formula & symmetry & system & functional & remark & result & measured \\
\hline
trigonal Y$_2$BO$_3$N & P3m1, trigonal & - & DFT (r2SCAN) & - & rigidity modulus 25 GPa; modulus of elasticity in tension 71 GPa & - \\
NiCoV2O7 & Cc & - & r²SCAN+U & - & maximum magnetic moment on an individual atom 2.53 μB; spontaneous magnetization 0.00 T; energy gain of the FM state over the most stable alternative spin configuration -3 meV per magnetic atom & - \\
hexagonal BiPtY$_2$Sb & P$\bar{6}$m2, hexagonal & - & r²SCAN+D4 & - & crystallographic density D$_x$ 8.75 g/cm^3; decomposition energy (negative if stable) 131 meV per atom; density of states at the Fermi energy 0.06 per eV per atom & - \\
Sn3S4 & C2/m & - & r²SCAN+rVV10 & - & average volume per atom 24 A^3/atom & - \\
monoclinic VNbAs$_2$ & P2$_1$/m, monoclinic & - & DFT (r2SCAN) & - & rigidity modulus 82 GPa; modulus of elasticity in tension 201 GPa & - \\
orthorhombic V$_2$BaS$_5$ & Pmmn, orthorhombic & - & r²SCAN+rVV10 & - & formation enthalpy -1.3 eV/atom & - \\
orthorhombic Fe$_5$MnB$_3$ & Amm2, orthorhombic & - & DFT (r2SCAN) & - & net magnetization 1.6 μB per atom & - \\
rhombohedral Co$_3$Zr & R$\bar{3}$m, rhombohedral & (11$\bar{2}$0) surface & DFT (r2SCAN) & - & surface energy 2.3 J/m^2 & - \\
CrO(SO4) & C2/c & - & r²SCAN+U & - & crystallographic density D$_x$ 3.50 g/cm^3; decomposition energy (negative if stable) 63 meV per atom & - \\
tetragonal AuTa$_{10}$ & I4/mmm, tetragonal & - & DFT (r2SCAN) & - & formation enthalpy 0.0 eV/atom & - \\
trigonal Bi$_2$Mg$_3$ & - & - & r²SCAN+rVV10 & - & formation enthalpy -0.3 eV/atom & formation enthalpy = -155 kJ/mol, or -0.321 eV/atom (La2O3 type (D5_2), 298 K) \\
orthorhombic RuTeS & Pbca, orthorhombic & - & r²SCAN+rVV10 & - & theoretical energy band gap 0.8 eV & - \\
CaAuSb & P63mc & - & r²SCAN+rVV10 & - & rigidity modulus 31 GPa; modulus of elasticity in tension 78 GPa & - \\
tetragonal V$_4$AlGaO$_8$ & I$\bar{4}$m2, tetragonal & - & r²SCAN+U & - & formation enthalpy -2.6 eV/atom & - \\
monoclinic SnPdFeGeS$_4$ & P2$_1$/c, monoclinic & spin-unpolarized & r²SCAN+rVV10 & - & crystallographic density D$_x$ 5.63 g/cm^3; atomization energy per atom 4.08 eV/atom & - \\
zinc blende CuCl & - & (331) surface & DFT (r2SCAN) & perhaps lowered by a distortion & surface energy 0.1 J/m^2 & - \\